Computed values

crystal	space group	case	functional	result
InAlN2	#166	(10-10)-oriented surface, 3.6 Å slab	PBE	⟨dNN⟩ 1.876 Å; film thickness t from the outermost nuclear positions 3.773 Å; shortest nearest-neighbor distance 1.650 Å
HfZrSeTe3	P3m1	Sb substituting for Te (site 2 of 6), 1 in 18	PBE+D3(BJ)	substitution energy 1.31 eV